Calculated properties

Calculations on the reaction O(surface) + 2 HBr(g) → 2 Br(surface) + H2O(g) on initially bare rutile TiO2(110), after replacing 5.2 O per nm² by 2 Br each (1.15 nm² cell) with HSE06//r²SCAN+rVV10 (remark: not checked against measurements; a rebuilt layer, which a real surface needn't reach; sensitive to the slab's thickness) yield an integral reaction energy at this coverage, averaged from zero coverage of -0.19 eV and an average ΔE of reaction over the coverage range from 3.5 per nm² to the present coverage of 0.20 eV.
Calculations on a Ga atom (bonded to 5 O at 1.91 to 2.02 Å) in amorphous In-Ga mixed oxide with a molar In-to-Ga ratio of 1:5 (melt-quench model no. 2, without defects) with LAK on r²SCAN geometries (remark: such values missed their lab check; a learned potential made the glass) yield a ⁷¹Ga NMR quadrupolar coupling parameter C_Q of 15.0 MHz.
With r2SCAN, we obtain for a Ga atom (bonded to 4 O; 3.91 Å from the defect) at interstitial H (charge -1; as H on metal; nearest metals In at 1.9 Å, In at 2.0 Å, Ga at 2.8 Å, Ga at 3.0 Å and In at 3.3 Å) in amorphous indium gallium zinc oxide with an atomic ratio of In:Ga:Zn = 2:2:1 (remark: such values missed their lab check; a learned potential made the glass; usually not the lowest form at this charge) a ⁷¹Ga NMR quadrupolar coupling parameter C_Q of 30.2 MHz and a ηQ of 0.17.
Calculations on an In atom (bonded to 6 O at 2.10 to 2.32 Å) in amorphous In-Ga-Zn oxide (In:Ga:Zn = 2:1:1) (defect-free, quenched sample 6) with r2SCAN (remark: such values missed their lab check, which had only other elements; a learned potential made the glass) yield a nuclear quadrupole interaction constant C_Q(¹¹⁵In) of 161 MHz and a ηQ of 0.72.
With rev-vdW-DF2, we obtain for a bilayer of α-In2Se3-type Ga2Se3 (fourfold side down) on α-In2Se3-type Ga2Se3 (fourfold side up) sliding from AcBbA BcCaB to AcBbA CaAbC stacking (stacking listed bottom to top, anions in uppercase) (remark: not checked against measurements) a lattice parameter fixed to that of the isolated monolayer of 3.808 Å, a change in the electrostatic potential rise from the vacuum below to the vacuum above of 50.0 mV, a switchable P_2D (half the absolute change in vertical dipole per area) of 0.221 pC/m, a C11 (2D, monolayer) of 83.9 N/m and a C12 (2D, monolayer) of 37.5 N/m.
Calculations on Ru on In's site in InAl7N8 (space group Cm) (an ordered alloy) with r2SCAN (remark: the spin is unsure) yield a number of unpaired spins in charge state +3 of 2, a number of unpaired spins in charge state +2 of 1, a number of unpaired spins in charge state +1 of 0.0, a number of unpaired spins in charge state 0 of 1, a number of unpaired spins in charge state -2 of 3 and a Ru site-projected magnetic moment inside the PAW augmentation sphere, defect charge +3 of 1.14 Bohr magnetons.
With r2SCAN, we obtain for an O vacancy near the interface of amorphous HfO2 on amorphous In3GaZn2O8 (5.1 Å into the amorphous HfO2 from interface 1) (remark: one site in one model; shallow levels aren't counted; the defect moves or rebonds away from this site; a lower structure may be missing) a stable defect charge from VBM to CBM of amorphous In3GaZn2O8 of 2 e.
Calculations on As-substituted SnO2 (P42/mnm, Sn-site dopant fraction x = 4.17%, N_As = 1.1×10²¹ cm⁻³) (periodic neutral impurities, r2SCAN lattice of the undoped host, spin-orbit coupling neglected) with r2SCAN (remark: the same calculation in HSE06 missed its lab check) yield a theoretical shift in bandgap energy from the undoped to the doped crystal (host-like band edges) of -0.333 eV.
With LAK + Landauer transport, we obtain for the metal-to-metal interface of bcc W(110) with an interfacial F dose of 12.3 × 10¹⁴ at/cm² (stacking from bottom to top, close-packed rows parallel) (remark: the same calculation in r2SCAN missed its lab check on sharp joins of pure metals; an idealized interface) an ASR (area-specific resistance) of 3.54 fΩ m², a mean electron reflectivity of 71.1 % and a Landauer G/A of 0.2010 ×10¹⁵ S/m².
With ωB97X-D3(BJ), we obtain for the addition reaction RuOF4 + CH3OH → Ru(CH3O)(OH)F4 in the gas phase (remark: spin-contaminated) a singlet TS entropy relative to isolated reactants (T = 298 K, p = 1 bar) of -159.2 J/(mol K) and a change in zero-point energy on going from the free reactants to the singlet transition state of -6.8 kJ mol⁻¹.
Calculations on Hf–N bond scission in Hf(OH)3-NH2 (oxidized Hf nitride surface cluster) by aqueous HF in the presence of H3O⁺ (with 3 extra waters treated explicitly, 1 mol L⁻¹ preassembled etchant, metal first coordinates the incoming group) with ωB97M-V/C-PCM//B3LYP-D4 (remark: this method missed its lab check; includes the metal's uptake of water; the metal may hold too few waters) yield a reactant-complex free energy at 25 °C, referenced to the free reactants of -220.6 kJ mol⁻¹, a Gibbs free energy of the first transition state (Hf-F bond formation) relative to the separated reactants at 25 °C of -178.7 kJ mol⁻¹, a ΔG(separated reactants → intermediate) at 25 °C, with the bond still intact and a new ligand other than water on the metal of -257.7 kJ mol⁻¹, a Gibbs free energy of TS2 (Hf–N bond cleavage) relative to the separated reactants at 25 °C of -180.4 kJ mol⁻¹ and a ΔG(separated reactants → product complex) at 25 °C of -269.7 kJ mol⁻¹.
Calculations on the Sn-O bond-breaking step in wet etching of SnO2 (modeled by the Sn(OH)3-OSn(OH)3 cluster) by liquid water (no further explicit waters, etchant at 1 mol/L, hydrolysis) with ωB97M-V/SMD//B3LYP-D4 (remark: this method missed its lab check; the metal has fewer neighbors than in many solids, so may react far more easily than its film; the metal may hold too few waters; ωB97M-V's barriers on metals are below measured ones; forms with a further bridge, which can be much lower, were left out) yield a contribution of the gas-phase electronic energy to Δ‡G at T = 25 °C of 24.2 kJ mol⁻¹, an implicit solvation term in ΔG‡ (25 °C) of 6.0 kJ mol⁻¹, a ZPE correction to the activation free energy at 25 °C of 1.0 kJ mol⁻¹, a finite-temperature enthalpy correction to the Gibbs free energy barrier (without ZPVE) at 25 °C of -3.8 kJ mol⁻¹ and an entropic contribution (−TΔS‡) to the Gibbs free energy of activation at 25 °C of 9.0 kJ mol⁻¹.
Calculations on a recoiling Al atom in aluminum(III) oxide (corundum lattice, primary knock-on atom with 6 bonds to O, 190-atom simulation cell at 0 K, initial velocity along [0.57 0.43 -1 -0.31], 3° off the direction of a bond partner, impact parameter 0.1 Å for the O atom 1.9 Å ahead) with r²SCAN molecular dynamics yield a maximum PKA displacement at a recoil energy of 39.1 eV of 1.16 Å and a maximum PKA displacement at a recoil energy of 42.8 eV of 1.20 Å.
Calculations on the reaction O-[C4H12NSi]* + MoCl5 → O-MoCl4* + [C4H12NSi]Cl at a full inhibitor layer of bis(dimethylamino)dimethylsilane (bound by SiMe2(NMe2)2 + H* → SiC4H12N* + C2H7N; 3.1 per nm²), less one molecule per cell, on amorphous Ta2O5 with 4.7 OH/nm² (1.27 nm² surface unit cell, gas-phase pressure of 10 Pa) with transition-state theory on rev-vdW-DF2//r²SCAN+rVV10 (remark: not checked against measurements; an unconfirmed saddle; one patch of a glass that a learned potential made; other bonds change too; the adsorbed precursor is ionized, so this holds only at about one per cell; the slab has a lower form; with estimated vibrations) yield a log10 of the rate constant from the adsorbed state in s⁻¹ at 400 °C of -0.5.
Calculations on the gas-phase dissociation Ni(dmap)⁺ → Ni⁺ + dmap (dmap: 1-dimethylamino-2-propoxo) with ωB97M-V//ωB97X-D3(BJ) (remark: not checked against measurements; the double hybrid and the other functionals disagree) yield a dissociation energy D_0 of 4.82 eV.
With r2SCAN, we obtain for a Zn atom (bonded to 4 O at 1.89 to 2.00 Å) in amorphous indium gallium zinc oxide with an atomic ratio of In:Ga:Zn = 1:1:2 (melt-quench model no. 3, without defects) (remark: such values missed their lab check; a learned potential made the glass; the sign means little, as η is near 1) a C_Q(⁶⁷Zn) of 14.8 MHz and a ηQ of 0.95.